compound & symmetry & system & functional & remark & result \\
\hline
H loss from CH$_{3}$NH* to give CH$_{2}$NH* and H* on the N-terminated (10$\bar{1}$1) facet of epsilon-TaN & - & - & rev-vdW-DF2 & not checked against measurements & energy of reaction with all species adsorbed separately -0.88 eV \\
low-density a-InGaZnO$_{4}$ (ρ = 4.75 g/cm³) & - & O atom (bonded to 1 In, 1 Ga and 1 Zn; 3.86 Å from the defect) at an O vacancy (charge +2; the missing O was bonded to 1 In, 1 Ga and 1 Zn; nearest metals Zn at 2.3 Å, In at 3.3 Å, Ga at 3.3 Å and In at 3.6 Å) & LAK on r2SCAN geometries & such values missed their lab check; a learned potential made the glass & C_Q(¹⁷O) -5.76 MHz \\
polar orthorhombic (Pca21) Hf0.5Zr0.5O2 with Y on 6.25% of the cation sites, compensating vacancies on 1.56% of the O sites and uncompensated vacancies on 3.12% of the O sites & - & stress-free, one quasi-random Hf15Zr15Y2O61 cell, uniform polarization reversal with oxygen crossing the cation planes, through Pbcm & DFT (PBEsol) & not checked against measurements & polarization switching barrier 143.7 meV per formula unit; relative energy of the reversed state (initial state = 0, dopants not redistributed) 15.4 meV per formula unit; c-axis spontaneous polarization, half the polarization change on switching 66.1 μC cm⁻² \\
atomic H on the mono-Br Si(100) 2×1 dimer surface & - & adsorbate surface density 0.85 × 10¹⁸ m⁻² & r2SCAN+rVV10 & not checked against measurements; a bond of the surface opens & adsorption energy (negative if bound) -1.24 eV; binding energy relative to ½ H$_{2}$ (negative = more stable than ½ H$_{2}$) 1.09 eV \\
Cs$_{2}$AgAuCl$_{6}$ & Fm$\bar{3}$m, #225 & at the r2SCAN equilibrium geometry & HSE06 hybrid DFT & without dispersion, so weakly bound layers or chains may lie too far apart & specific Sharvin conductance, (001) plane 0.176 ×10¹⁵ S/m²; specific Sharvin conductance, (110) plane 0.200 ×10¹⁵ S/m²; specific Sharvin conductance, (111) plane 0.200 ×10¹⁵ S/m² \\
CH$_{2}$C(N)NH$_{2}$ adsorbed on the Ni/Si-terminated NiSi(111) surface & - & - & rev-vdW-DF2 & - & shortest C–Si bond length between adsorbate and surface 1.97 Å; shortest N–Si bond length between adsorbate and surface 1.75 Å; shortest N–Ni bond length between adsorbate and surface 1.98 Å; carbon–hydrogen bond length in the adsorbate 1.10 Å; d_C–C of the adsorbed species 1.49 Å; maximum C-N bond length within the adsorbate 1.35 Å \\
zinc-blende GaAs & F-43m & B on Ga's site, neutral, 1e20 defects/cm³ & r2SCAN + T-matrix and Boltzmann transport & this method missed its lab check & mean rate of pure mass-difference scattering of phonons by defects at 0.5 THz 0.0076 ns⁻¹; mean rate of pure mass-difference scattering of phonons by defects at 1 THz 0.13 ns⁻¹; mean rate of pure mass-difference scattering of phonons by defects at 1.5 THz 0.82 ns⁻¹; mean rate of pure mass-difference scattering of phonons by defects at 2 THz 4.5 ns⁻¹; mean rate of pure mass-difference scattering of phonons by defects at 3 THz 36 ns⁻¹; mean rate of pure mass-difference scattering of phonons by defects at 4 THz 11 ns⁻¹ \\
gas-phase reaction IrCp(C4H6) → IrCp + butadiene & - & C4H6: butadiene & a collision-limit estimate on ωB97M-V//PBE0-D3(BJ) & not checked against measurements & log10(k∞,max/s⁻¹) at 200 °C -28.9; log10(k∞,max/s⁻¹) at 300 °C -20.2; log10(k∞,max/s⁻¹) at 400 °C -14.2 \\